amorphous MgAl2O4 network, one N2 molecule, at one cell's bottleneck, in a ring of 4 Al, 1 Mg and 5 O atoms, centred 1.09 Å from the nearest atom of the undisturbed glass, closest contact N to Mg 2.26 Å by r²SCAN+rVV10 (remark: a learned potential made the glass; bonds of the glass change; a lower path may be missing) => hop length d over the migration barrier 4.3 Å, net displacement of the most displaced host atom in the barrier-crossing event 1.3 Å, Em of that single hop from its higher-energy site (coarser settings) 1.51 eV, diffusion barrier of that individual hop from its more stable site, with coarser settings 2.04 eV
amorphous Hf2Si2O5N2, one H2 molecule, at one cell's bottleneck, in a ring of 3 Hf, 4 Si, 3 N and 4 O atoms, centred 1.86 Å from the nearest atom of the undisturbed glass, closest contact H to O 2.13 Å by r²SCAN+rVV10 (remark: a learned potential made the glass) => hop length d over the migration barrier 4.7 Å, net displacement of the most displaced host atom in the barrier-crossing event 0.1 Å, Em of that single hop from its higher-energy site (coarser settings) 0.87 eV, diffusion barrier of that individual hop from its more stable site, with coarser settings 0.88 eV
amorphous SiO_x network with stoichiometry x = 1.75 (represented by Si40O70), one HF molecule, in the limiting constriction of one cell, whose centre lies 2.72 Å from the nearest atom of the undistorted network, shortest contact 2.05 Å for H···O by r²SCAN+rVV10 (remark: the glass is a bond-switching model) => hop length d over the migration barrier 0.7 Å, net displacement of the most displaced host atom in the barrier-crossing event 0.2 Å, Em of that single hop from its higher-energy site (coarser settings) 0.02 eV, diffusion barrier of that individual hop from its more stable site, with coarser settings 0.15 eV